DFT results

* Zn(C2H5)* + IrCl3* → Zn(C2H5)Cl* + IrCl2* on Ir(111): rev-vdW-DF2 (remark: this method puts whole depositions too far uphill; a bond is so stretched that an adsorbate may be little more than its pieces) reaction energy (each species adsorbed separately) -0.07 eV
* aqueous [CrO2(O2)(OH)]⁻, roughly trigonal bipyramidal, singlet, ligand bound by 2 O; ligand, in any protonation state: peroxide: ωB97M-V/SMD//B3LYP-D4 with 12 explicit outer waters total intrinsic atomic orbital charge on the outer waters -0.13 e
* Ge-Ge bond oxidation by aqueous peracetic acid (Ge cluster model GeH2(OH)-GeH3), multistep oxidation in 1 M etchant with 3 extra explicit solvent waters: r²SCAN-D4/SMD//B3LYP-D4 (remark: this method missed its lab check) Gibbs energy of the reactant complex relative to the separated reactants (25 °C) 18.4 kJ/mol, Gibbs energy of the first transition state relative to the separated reactants (Ge-O forms and 4 H transfers, 25 °C) 63.6 kJ/mol, Gibbs energy of the intermediate relative to the separated reactants (adduct, 25 °C) 18.3 kJ/mol, Gibbs energy of the second transition state relative to the separated reactants (Ge-O forms, Ge-Ge breaks, O-O breaks and 4 H transfers, 25 °C) 59.4 kJ/mol, Gibbs energy of the product complex relative to the separated reactants (25 °C) -350.9 kJ/mol
* ferroelectric t-BaTiO3(001) (P4mm) between (001)-oriented silver plates with no voltage across them, single-domain slab of 16 cation layers, bottom plane TiO2, top plane BaO, fcc Ag constrained to the slab's in-plane lattice, abrupt contacts, initially downward polarization spontaneously reversed to upward: PBEsol with a finer k-mesh on r²SCAN+rVV10 geometries (remark: the same calculation in HSE06 missed its lab check; carriers spilled into the film in r2SCAN+rVV10, so barriers and fields reflect a pinned band edge, not the interface) electron barrier (interface that the polarization points away from) -0.05 eV, electron barrier (interface that the polarization points toward) -0.02 eV, hole barrier (interface that the polarization points away from) 1.87 eV, hole barrier (interface that the polarization points toward) 1.84 eV
* adsorbed CH3CH(CH3)CH2C(CH3)CH3 on Ru(0001): r²SCAN+rVV10//rev-vdW-DF2 (remark: the same calculation in rev-vdW-DF2 missed its lab check) formation energy (against CH4(g) and H2(g)) 3.93 eV
* H loss from CH2CCH2* to give CH2CCH* and H* on the N-terminated (10-11) facet of epsilon-TaN: harmonic transition-state theory on r²SCAN+rVV10//rev-vdW-DF2 (remark: the same calculation in rev-vdW-DF2 missed its lab check on barriers) log10 of the forward rate constant in s⁻¹ (200 °C) 9.1, log10 of the forward rate constant in s⁻¹ (300 °C) 9.8, log10 of the forward rate constant in s⁻¹ (400 °C) 10.3, log10 of the backward rate constant in s⁻¹ (300 °C, per site at unit coverages) 2.0, log10 of the reaction probability per collision from the gas (300 °C) 0.0
* aqueous cleavage of the Ti-N bond of Ti(OH)3-NHTi(OH)3 (a cluster model of the oxidised surface of a nitride of Ti) by HF2⁻ with NH4⁺, extra explicit H2O: 3, etchant: 1 mol/L, preassociated, pathway: metal binds incoming ligand first: ωB97M-V/C-PCM//B3LYP-D4 (remark: this method missed its lab check; the change with temperature is unreliable; the metal has fewer neighbors than in many solids, so may react far more easily than its film; the metal may hold too few waters; ωB97M-V's barriers on metals are below measured ones; forms with a further bridge, which can be much lower, were left out) log10 of the Eyring rate per bond in s⁻¹ (80 °C, 1 mol/L of preassociated etchant) 7.4
* monoclinic HfO2 in P21/c, S on O's site, on the O site with 3 Hf neighbours at a mean 2.08 Å, net spin 0 μB at charge 0 and 1 μB at charge -1: DD-r²SCAN transition level above valence band (0/-1) 6.10 eV, transition level below conduction band (0/-1) 0.48 eV